DFT results

We ran HSE on the Ta(Li) defect in ferroelectric LN (R3c) and found that its trap level Et − Ev (4+/3+) is 4.07 eV and its trap depth Ec − Et (4+/3+) is 1.05 eV.

When the N(O) defect in perovskite lanthanum rhodate (Wyckoff 8d, x = 0.2, y = 0.55, z = 0.7) is calculated with r2SCAN with HSE06 band edges, the trap level Et − Ev (+/0) is 0.79 eV, the trap depth Ec − Et (+/0) is 1.34 eV, the trap level Et − Ev (0/−) is 1.56 eV and the trap depth Ec − Et (0/−) is 0.57 eV.